Computed values

Within r2SCAN+rVV10, single Mo atom on free-standing ML 1H-MoS$_2$ with one empty S column (at the transition state for passing through) is found to have a perpendicular distance from the mid-plane of the sheet of 0.40 Å, a Bader charge of Mo of 0.26 e, a Hirshfeld magnetic moment of Mo of 0.00 μB, a net magnetic moment (spin) of 0 μB, a d$_{min}$(Mo-Mo) of 2.19 Å and a shortest Mo–S interatomic distance of 2.67 Å.
Within r2SCAN+rVV10, one In atom on suspended single-layer 1H-MoSe$_2$ containing one Mo vacancy (where it lands) (remark: this method missed its lab check) is found to have a perpendicular distance from the mid-plane of the sheet of 0.01 Å.
Within r2SCAN+rVV10, lone Bi atom on a substrate-free pristine 1H-MoTe$_2$ single layer (at the transition state for passing through) is found to have a perpendicular distance from the mid-plane of the sheet of 4.37 Å, a Bader charge of Bi of 0.37 e, a Hirshfeld magnetic moment of Bi of 0.56 μB, a net magnetic moment (spin) of 1 μB, a shortest Bi–Te interatomic distance of 2.65 Å and a sheet distortion energy (E$_{dist}$) of 4.73 eV.
Within rev-vdW-DF2, one K atom on suspended single-layer 1H-TaS$_2$ containing one Ta vacancy (where it lands) (remark: the same calculation in r2SCAN+rVV10 missed its lab check) is found to have a perpendicular distance from the mid-plane of the sheet of 3.86 Å.